Simulation summary

YNiZnSi2 in I-4m2, no. 119 / DFT (r2SCAN) / computed band gap 0.00 eV
ordered RbMg0.5Cd0.5F3 in Fm-3m, no. 225, (001) in-plane biaxial strain of +1.5% / vdW-DF-C09 / energy relative to the unstrained cell 2.986 meV/atom / mean in-plane stress, positive in tension 2.049 GPa
ZnScAlSe3Te in P1, no. 1 / r²SCAN0 / computed band gap 3.06 eV
ZrZnIn2 in P4/mmm, at 1.5 GPa / LDA+SOC / computed band gap 0.00 eV
HgCd5S3Se3 in P3m1, no. 156 / DFT (PBEsol) / volume 26.5 Å³ per atom
full-Heusler Co2MnGa, +1.5% [111] uniaxial strain / PET-OMat-S (machine-learned potential) / volume 11.6 Å³ per atom
Rb2MnI4 in I4/mmm, no. 139 / rMS-RPBEl / computed band gap 2.55 eV
ScAgGa in Amm2, no. 38 / hybrid DFT (HSE06) / computed band gap 0.00 eV
ZrRhPdCu in Pmmm, no. 47 / r²SCAN+D3(BJ)-ATM / volume 14.9 Å³ per atom
ordered Mg0.4Cd0.6S0.2Se0.8 in Imm2, no. 44 / hybrid DFT (HSE06) / computed smallest direct gap 2.318 eV
K2SbO3F in I4mm / r²SCAN+D3(BJ) (remark: doubtful: it includes the strain energy of another functional's geometry) / formation energy -2.08 eV per atom
Mo2Ru3Cu2Rh in Amm2, no. 38 / DFT (r2SCAN) / formation energy 0.04 eV per atom